Calculated properties

compound & symmetry & case & functional & computed E$_{gap}$ [eV] \\
\hline
BaTa$_2$Sb$_2$O$_{11}$ & Cm & - & hybrid DFT (HSE06) & 4.23 \\
C$_{10}$H$_6$O$_6$ & C2/c & at 4.5 GPa & DD-PBE0 & 3.88 \\
LaTiNi$_2$Ge$_2$ & P$\bar{3}$m1 & +3% biaxial strain in the (0001) plane, other dimensions held & rVV10 & 0.00 \\
SrAl2ZrO6 & R32 & - & hybrid DFT (HSE06) & 5.05 \\